Calculated properties

Task: estimate the LAK on r2SCAN geometries result for an O atom (bonded to 3 In and 1 Zn; 2.65 Å from the defect) at interstitial H (charge +1; as a hydroxyl; nearest metals Zn at 2.2 Å, In at 2.5 Å, In at 2.6 Å, Ga at 2.6 Å and In at 2.7 Å) in amorphous InGaZnO4 (remark: such values missed their lab check; a learned potential made the glass).
Answer: nuclear quadrupole coupling constant C_Q of ¹⁷O -1.76 MHz